Simulation summary

With r2SCAN+U+rVV10 shifted to the HSE06 gap, we obtain for CoCs3I5 [Pnma, No. 62] a static refractive index n(0) of 1.83, an electronic dielectric constant of 3.35, a n at 589 nm of 1.88, a zero-frequency electronic birefringence Δn(0) of 0.019, a birefringence at 589 nm of 0.020 and a reciprocal dispersive power of 21. Calculations on Ca2SiO4 [C2] with r2SCAN shifted to the HSE06 gap yield a static refractive index n(0) of 1.71, an electronic dielectric constant of 2.92, a n at 589 nm of 1.73, a zero-frequency electronic birefringence Δn(0) of 0.021, a birefringence at 589 nm of 0.022 and a reciprocal dispersive power of 56. In the lab, Ca2SiO4 (larnite, P21/c) shows a size of the birefringence of 0.023 (at 589 nm). In the lab, Ca2SiO4 (β (larnite), P21/c) shows a refractive index of 1.715 (at 589 nm).